Crystal	Theory	Remark	Result
lone cadmium adatom on suspended monolayer graphene with a carbon monovacancy	RPBE on r2SCAN+rVV10 geometries	not checked against measurements	activation energy for penetration of the sheet from the site where it lands 4.61 eV
one Bi atom on free-standing monolayer 1H-WSe2 with O in place of one Se of the upper face	rev-vdW-DF2 on r2SCAN+rVV10 geometries	not checked against measurements; assumes that the spin changes freely	energy barrier for penetration through the sheet from above, measured from the landing site 5.90 eV; bottom-to-top penetration barrier (E_b) from the as-landed adsorbed state 5.74 eV
Na adatom on freestanding perfect graphene, biaxially stretched by 6%	RPBE on r2SCAN+rVV10 geometries	not checked against measurements	activation energy for penetration of the sheet from the site where it lands 10.99 eV
one Cu atom on free-standing monolayer graphene with a single C vacancy at 4% biaxial stretching	rev-vdW-DF2 on r2SCAN+rVV10 geometries	not checked against measurements; leaving the opening costs more	activation energy for penetration of the sheet from the site where it lands 0.58 eV
lone Mg atom on free-standing graphene with a V3 trivacancy	r2SCAN+rVV10	not checked against measurements; leaving the opening costs more	activation energy for penetration of the sheet from the site where it lands 0.19 eV
Bi adatom on a free-standing 1H-WS₂ monolayer with two neighbouring V_S2 column vacancies, top and bottom S missing in each	r2SCAN+rVV10	not checked against measurements	activation energy for penetration of the sheet from the site where it lands 4.63 eV
lone iron atom on a free-standing one-layer 1H-WSe₂ membrane with one missing Se atom in the top face	r2SCAN+rVV10	not checked against measurements; assumes that the spin changes freely	energy barrier for penetration through the sheet from above, measured from the landing site 3.07 eV; bottom-to-top penetration barrier (E_b) from the as-landed adsorbed state 0.75 eV
lone tantalum atom on a free-standing one-layer 1H-MoS₂ membrane with one missing S atom in the top face	rev-vdW-DF2 on r2SCAN+rVV10 geometries	not checked against measurements; from below, a trap on the path costs more to leave	energy barrier for penetration through the sheet from above, measured from the landing site 3.44 eV; bottom-to-top penetration barrier (E_b) from the as-landed adsorbed state 1.83 eV
Nb adatom on a free-standing 1T-PtSe₂ monolayer containing a single top-layer Se vacancy	r2SCAN+rVV10	not checked against measurements; from below, a trap on the path costs more to leave; assumes that the spin changes freely	energy barrier for penetration through the sheet from above, measured from the landing site 3.23 eV; bottom-to-top penetration barrier (E_b) from the as-landed adsorbed state 0.11 eV
one potassium atom on an unsupported 1H-MoS₂ monolayer with two neighbouring sulfur vacancies on the upper side	r2SCAN+rVV10	not checked against measurements	energy barrier for penetration through the sheet from above, measured from the landing site 9.43 eV; bottom-to-top penetration barrier (E_b) from the as-landed adsorbed state 9.17 eV
Ag adatom on free-standing 1H-WSe₂ monolayer with a WSe_3 vacancy cut from the upper face, one W removed with three of its Se neighbours	RPBE on r2SCAN+rVV10 geometries	not checked against measurements; leaving the opening costs more	energy barrier for penetration through the sheet from above, measured from the landing site 0.26 eV; bottom-to-top penetration barrier (E_b) from the as-landed adsorbed state 0.18 eV
Ni adatom on a free-standing 1T-TiS₂ monolayer containing a single top-layer S vacancy	r2SCAN+rVV10	not checked against measurements	energy barrier for penetration through the sheet from above, measured from the landing site 1.25 eV; bottom-to-top penetration barrier (E_b) from the as-landed adsorbed state 1.83 eV